DFT results

amorphous GaZnO_x (Ga/Zn = 1/1), O atom (bonded to 1 Ga and 3 Zn; to 4 Zn without the defect; 3.03 Å from the defect) at an O vacancy (charge +2; the missing O was bonded to 2 Ga and 1 Zn; nearest metals Zn at 2.5 Å, Ga at 2.9 Å, Ga at 2.9 Å, Zn at 2.9 Å and Ga at 3.1 Å)
functional: LAK on r2SCAN geometries
remark: such values missed their lab check; a learned potential made the glass; includes a lasting rearrangement of the glass
C_Q(¹⁷O): 3.23 MHz

a-In–Ga–Zn–O with cation ratio In:Ga:Zn = 1:4:1, O atom (bonded to 1 In and 2 Ga at 1.89 to 2.04 Å), pristine structure from quench run 3
functional: LAK on r2SCAN geometries
remark: such values missed their lab check; a learned potential made the glass
C_Q(¹⁷O): 5.69 MHz

amorphous GaZnO_x (Ga/Zn = 2/1), O atom (bonded to 2 Ga and 1 Zn at 1.79 to 1.90 Å), pristine structure from quench run 4
functional: LAK on r2SCAN geometries
remark: such values missed their lab check; a learned potential made the glass
C_Q(¹⁷O): 5.16 MHz

amorphous InGaO_x (In/Ga = 2/1), O atom (bonded to 2 In and 1 Ga; to 3 In and 1 Ga without the defect; 2.95 Å from the defect) at an O vacancy (charge +2; the missing O was bonded to 1 In and 2 Ga; nearest metals Ga at 2.6 Å, In at 2.7 Å, In at 2.9 Å, Ga at 2.9 Å and Ga at 3.5 Å)
functional: LAK on r2SCAN geometries
remark: such values missed their lab check; a learned potential made the glass; includes a lasting rearrangement of the glass
C_Q(¹⁷O): 4.77 MHz